Calculated properties

Q: What does r²SCAN give for ordered Ga₀.₅Al₀.₅BiO₃ in R3 (remark: doubtful: it includes the strain energy of another functional's geometry)?
A: The enthalpy of mixing ΔH_mix from the R3 end members Bi₃AlO₆ and Ga₃AlO₆ is -74.24 meV/atom.

Q: What does GGA-PBE give for Ga₅BiAl₂O₁₂ (gallium bismuth aluminum oxide) in R3 (remark: doubtful: the cell and its end members may not have kept one structure)?
A: The enthalpy of mixing ΔH_mix from the R3 end members Bi₃AlO₆ and Ga₃AlO₆ is 58.84 meV/atom.